Calculated properties

At the r2SCAN meta-GGA level, Sc3Ga5O12 (Pm) shows a hole mass in the heaviest direction of 29.13 mₑ, a holes' distance to the next band at their edge of 0.20 eV, an electrons' least distance to the next band, among the states near their edge of 0.75 eV, a holes' least distance to the next band, among the states near their edge of 0.04 eV, a distance from the electrons' edge to the other spin's of 0.00 eV and a distance from the holes' edge to the other spin's of 0.00 eV.
At the r2SCAN+rVV10 level, Tl3AsO4 (P-3) shows a shear modulus of 11.2 GPa and a Young's modulus of 27 GPa.
At the r2SCAN meta-GGA level, AcBiO2Se (Cm) shows a largest coupling k² of a plate's longitudinal thickness vibration of 29.0 %, a largest longitudinal piezoelectric stress coefficient of 3.20 C/m² and a hydrostatic piezoelectric coefficient of 82.5 pC/N.
According to r2SCAN meta-GGA, Be3SrO4 (P-62c) has a density of 3.65 g/cm³, an energy above competing phases of -10 meV/atom and a cohesive energy of 6.06 eV/atom.
According to r2SCAN meta-GGA, Al2Pt5B (I-42m) has a density of 15.07 g/cm³, an energy above competing phases of 71 meV/atom, a cohesive energy of 5.88 eV/atom and a states at Fermi level of 0.41 per eV per atom.
According to DFT (PBE), MoHfSi (F-43m) (wavelength: 633, thickness: 10) has a chroma C* of 8, a share of sunlight that a flat surface absorbs of 37 %, a share of daylight that a film 10 nm thick passes of 19 % and a width of the hyperbolic range of photon energy of 0.00 eV.
According to r2SCAN+rVV10, BaK3SbTe (Pmma) has a magnetic moment of 0.00 μB/atom.
At the r2SCAN meta-GGA level, TmCsS2 (P6_3/mmc) shows a density of 5.41 g/cm³ and an energy above competing phases of -74 meV/atom.